Simulation summary

The (010) face of Ir2Pt (Cmcm) (11.6 Å film) was studied in vdW-DF (remark: doubtful: it includes the strain energy of another functional's geometry), where its specific surface energy equals 2.13 J/m^2.

Within r2SCAN meta-GGA, the (10-10) face of Pt2NiAl4 (R-3m) (6.0 Å film) is found to have an electronic density of states near the Fermi level (within about 0.2 eV) of 0.385 states/eV per atom.

The (11-20) face of Zr4Sb2AsP (P-3m1) (5.7 Å film) was studied in vdW-DF-C09, where its vacuum work function equals 3.89 eV.

Within HSE06 hybrid DFT, the neutral V_Ge defect in Mn6Ge2P (P-62m) (27-atom cell) is found to have an electronic density of states near the Fermi level (within about 0.4 eV) of 0.367 states/eV per atom, a spin polarization around the Fermi energy of -18.23 %, a cell spin magnetic moment of 61.05 μ_B and a largest local spin magnetic moment μ_spin of 3.811 μ_B.

Mn2Cr6Co (Immm) was studied in MEAM (force field) (remark: doubtful: it relaxed to a cell whose proportions differ from the given one's by over 8%), where its bulk elastic modulus equals 170 GPa.

The neutral V_In defect (site 2 of 4) in In4Ga3BP8 (P2) (32-atom cell) was studied in HSE06 hybrid DFT (remark: doubtful: the moment doesn't fit the electron count, so bands are partly filled on this k-mesh), where its calculated HOMO-LUMO energy gap ΔEHL equals 0.000 eV, its cell spin magnetic moment equals 2 μ_B and its largest local spin magnetic moment μ_spin equals 0.354 μ_B.

A 2D sheet of TaMoSe4 (Cm) (1 layer) was studied in DFT (PBEsol), where its calculated minimum direct band gap equals 0.222 eV.

Within PET-OMat-S (machine-learned potential), CoPt3Al4 (R3) is found to have a Hill-averaged shear modulus GH of 74.59 GPa, an E_Hill of 196.0 GPa, a maximum zone-centre vibrational frequency of the computational cell of 359.8 cm⁻¹, a ΔH_mix relative to PtAl (P213) and CoAl (P213) of -0.955 meV atom⁻¹, a VRH Poisson's ratio of 0.314 and a longitudinal wave speed cL in a polycrystal of 5.001 km/s.

Within DFT (PBEsol), the Ag_Au defect (site 2 of 3) in Sr2Au4ZnAl3 (P-4m2) (25% Ag) is found to have an electronic density of states near the Fermi level (within about 0.4 eV) of 0.506 states/eV per atom.

The (100) face of VRh2 (Pnma) (10.3 Å film) was studied in r2SCAN+SOC (remark: doubtful: it includes the strain energy of another functional's geometry), where its specific surface energy equals 2.70 J/m^2.

Within HISS, the (10-10) face of CoIn8 (P-62m) (13.5 Å film) is found to have a vacuum work function of 4.12 eV.

Within r2SCAN meta-GGA, the neutral V_O defect in SrIrCoO6 (P312) (27-atom cell) is found to have an electronic density of states near the Fermi level (within about 0.4 eV) of 0.556 states/eV per atom.

Within MACE-MPA-0 (machine-learned potential), Ir2NiCu2Al5 (Amm2) is found to have an enthalpy of formation of -0.58 eV/atom.

The Pb_Ga defect in TaV2Ga (P4/mmm) (1 in 8) was studied in PET-MAD-S 1.6 (machine-learned potential), where its substitutional energy equals 1.73 eV.

The neutral V_Ti defect (5-fold site) in Ti5As3 (P6_3/mcm) (32-atom cell, Ti-rich) was studied in DFT-LDA (remark: doubtful: it includes the strain energy of another functional's geometry), where its formation energy equals 1.82 eV.

The (110) face of La2Ni (C2/m) (7.0 Å film) was studied in BLYP (remark: doubtful: it includes the strain energy of another functional's geometry), where its specific surface energy equals 0.74 J/m^2.